Computed values

crystal; space group; case; method; remark; result
RuAl (ruthenium aluminide); Pm-3m; substitutional Zr on the Ru site at the [001](110) unstable stacking fault; r²SCAN; this method probably overstates the magnetism; "μ(Zr) at the nearest site to the fault plane 0.01 μ_B; m_Zr away from the fault (bulk-like site) 0.00 μ_B"
H-terminated Si0.5Ge0.5(100)-(2×1) (one H per dimer atom); -; band of the symmetric Mo-O stretch of O bonded to Mo (one mode per cell) at the reacting site after the step Si-H* + MoO2Cl2 → Si-MoO2Cl* + HCl, simulation cell of 1.2 nm²; r²SCAN+rVV10; "not checked against measurements; this method's intensities are noisy on Si and Ge, and weak ones by twofold or more; one random arrangement of the alloy; the product may have lower forms"; infrared intensity I⊥ (per cell, field perpendicular to the surface plane) 53 km/mol